| Compound | Space group | System | Theory | Result | lab value |
|---|---|---|---|---|---|
| GaInBN$_{3}$ | P3m1 | - | MACE-MPA-0 (machine-learned potential) | lowest optical phonon at the zone centre (negative if imaginary) 59.80 cm⁻¹ | - |
| Ga$_{2}$NbSbO$_{8}$ | Cm | - | GGA-PBEsol | lowest optical phonon at the zone centre (negative if imaginary) 97.51 cm⁻¹; mean electronic relative permittivity 4.407; long-wavelength refractive index (mean over directions) 2.099 | - |
| CuPt-ordered In$_{0.5}$Ga$_{0.5}$Sb | - | - | LDA | lowest optical phonon at the zone centre (negative if imaginary) 35.58 cm⁻¹ | - |
| NaInCu$_{2}$O$_{4}$ | Amm2 | - | MACE-MPA-0 (machine-learned potential) | lowest optical phonon at the zone centre (negative if imaginary) -161.7 cm⁻¹ | - |
| Cu$_{2}$InGaO$_{4}$ | P-3m1 | -2.4% (0001) biaxial strain | MACE-MPA-0+D3(BJ) (machine-learned potential) | lowest optical phonon at the zone centre (negative if imaginary) 36.40 cm⁻¹ | - |
| β1-PdZn | - | - | GGA-PBEsol | lowest optical phonon at the zone centre (negative if imaginary) 180.5 cm⁻¹ | - |
| Mo$_{3}$S$_{4}$Se$_{2}$ | P-3m1 | - | rVV10 | lowest optical phonon at the zone centre (negative if imaginary) 19.18 cm⁻¹ | - |
| RuFe3C4 | R3 | - | PET-OMat-S (machine-learned potential) | lowest optical phonon at the zone centre (negative if imaginary) 185.5 cm⁻¹ | - |
| In4Ga3P6As | R3m | - | PET-OMat-S (machine-learned potential) | lowest optical phonon at the zone centre (negative if imaginary) 31.40 cm⁻¹ | - |
| K$_{2}$TiAs$_{2}$ | Ibam | - | r²SCAN | lowest optical phonon at the zone centre (negative if imaginary) 60.53 cm⁻¹ | - |
| Te$_{2}$MoO$_{9}$ | P4/mmm | - | PET-OMat-S (machine-learned potential) | lowest optical phonon at the zone centre (negative if imaginary) -332.3 cm⁻¹ | - |
| Cd$_{4}$Si$_{3}$GeN$_{8}$ | P1 | - | SevenNet-0+D3(BJ) (machine-learned potential) | lowest optical phonon at the zone centre (negative if imaginary) 88.14 cm⁻¹ | - |
| ordered AlAs$_{0.5}$P$_{0.5}$ | P3m1 | +1.5% (10-10) biaxial strain | PBE+D3 | lowest optical phonon at the zone centre (negative if imaginary) 90.07 cm⁻¹ | - |
| CoMn$_{2}$SnO$_{6}$ | R3 | - | MACE-MPA-0 (machine-learned potential) | lowest optical phonon at the zone centre (negative if imaginary) 115.0 cm⁻¹ | - |
| Cd$_{3}$SeTe$_{2}$ | P3m1 | - | PET-MAD-S 1.6 (machine-learned potential) | lowest optical phonon at the zone centre (negative if imaginary) 23.58 cm⁻¹ | - |
| CdZnSeTe | P3m1 | - | GGA-PBE | lowest optical phonon at the zone centre (negative if imaginary) 37.87 cm⁻¹ | - |
| Sr$_{3}$HfVO$_{7}$ | I4mm | - | CHGNet 0.3.0 (machine-learned potential) | lowest optical phonon at the zone centre (negative if imaginary) 67.40 cm⁻¹ | - |
| Cd2HfTiO6 | R3 | - | MACE-MPA-0 (machine-learned potential) | lowest optical phonon at the zone centre (negative if imaginary) 59.65 cm⁻¹ | - |
| orthorhombic BaTiO$_{3}$ | - | +0.75% uniaxial strain parallel to [001] | GGA-PBEsol | lowest optical phonon at the zone centre (negative if imaginary) 38.05 cm⁻¹; mean electronic relative permittivity 5.933; long-wavelength refractive index (mean over directions) 2.436 | unstrained BaTiO3 (P4mm): electronic permittivity 5.8 (from n squared); unstrained BaTiO3 (orthorhombic, Amm2): refractive index 2.395 (at 589 nm, least principal value) |
| K$_{2}$PtH$_{4}$ | I4/mmm | -2.4% strain along [100], no Poisson relaxation | GGA-PBEsol | lowest optical phonon at the zone centre (negative if imaginary) 94.07 cm⁻¹; mean electronic relative permittivity 2.999; long-wavelength refractive index (mean over directions) 1.732 | - |
| ordered Ge$_{0.5}$Si$_{0.5}$C | P-4m2 | - | GGA-PBE | lowest optical phonon at the zone centre (negative if imaginary) 285.7 cm⁻¹ | - |
| ScLuAl2O6 | P-3m1 | - | GGA-PBEsol | lowest optical phonon at the zone centre (negative if imaginary) 102.9 cm⁻¹ | - |
| In$_{2}$CO | P3m1 | - | SevenNet-0 (machine-learned potential) | lowest optical phonon at the zone centre (negative if imaginary) 76.63 cm⁻¹ | - |
| hcp Cu | P6$_{3}$/mmc | - | RPBE | lowest optical phonon at the zone centre (negative if imaginary) 100.5 cm⁻¹ | - |